Computed values

Within PBEsol, B₂GeMgO₆ [R3̄, #148] (at 4 GPa) is found to have a median optical transition energy of 11.61 eV.

Within HSE06, IrMnP [P6̄2m, #189] is found to have a theoretical band-gap energy of 0.00 eV.

Within r2SCAN+D3(BJ), Mo₃SSe₇Ta [Pm, #6] is found to have a density of states within about 0.4 eV of the Fermi energy of 0.292 states/eV per atom.

Within PET-OMat-S (machine-learned potential), Co₃Ge₃RuSi [R3, #146] is found to have a c44 of 69.71 GPa, a Poisson's ratio (Voigt–Reuss–Hill average) of 0.303, a polycrystalline P-wave velocity of 5.466 km/s, a transverse sound velocity vt of the polycrystalline aggregate of 2.906 km/s and an elastic Debye temperature θD of 414.3 K.

rutile stannic oxide [P4₂/mnm, #136] (-3% biaxial strain in the (100) plane) was studied in HSE06, where its cell parameter along the c axis equals 3.093 angstrom, its calculated density equals 7.107 g cm⁻³, its ⟨dNN⟩ equals 2.033 angstrom, its minimum first-shell distance around Sn equals 2.033 angstrom, its distance from Sn to its farthest first-shell neighbor equals 2.063 angstrom and its lattice strain Δd/d0 of the (100) planes equals 3.805 %. As measured, unstrained SnO2 (cassiterite, P42/mnm) has a density of 6.99 g/cm³ (pure material). As measured, unstrained SnO2 (tetragonal, P42/mnm) has a = 4.742, c = 3.189 Å (powder, XRD Rietveld refinement).

CuIn₅ [P4/mmm, #123] (-4.5% biaxial strain in the (100) plane) was studied in vdW-DF3-opt1, where its V/N equals 22.4 Å^3/atom.

GaMg [C2/m, #12] (+1.6% uniaxial strain along [001], other dimensions held) was studied in PBEsol, where its density of states within about 0.2 eV of the Fermi energy equals 0.389 states/eV per atom, its ⟨vF⟩ equals 10.56 10⁵ m/s, its strain energy equals 1.242 meV/atom and its uniaxial tensile stress (negative in compression) equals 1.524 GPa.

Within r2SCAN+rVV10, GePb₄Se₃Te₂ [R3̄m, #166] (remark: doubtful) is found to have a mh* (harmonic average over directions) of 0.103 m_e.

Within HSE06, PbC2O4 [C2/c] (+1.6% biaxial strain in the (010) plane, other dimensions held) is found to have a theoretical band-gap energy of 4.37 eV.

MnCu2SeO6 [R3] (on the lattice of MnCu2TeO6) was studied in AM05, where its net magnetic moment μ equals 0.10 Bohr magnetons per atom.

CdS₂Sn [P3̄m1, #164] was studied in PBEsol, where its c44 equals 27.46 GPa, its Poisson's ratio (Voigt–Reuss–Hill average) equals 0.332, its polycrystalline P-wave velocity equals 4.370 km/s, its transverse sound velocity vt of the polycrystalline aggregate equals 2.191 km/s and its elastic Debye temperature θD equals 260.6 K.

LiLuO2 [I41/amd] was studied in r2SCAN, where its CBM effective mass equals 0.44 m_e.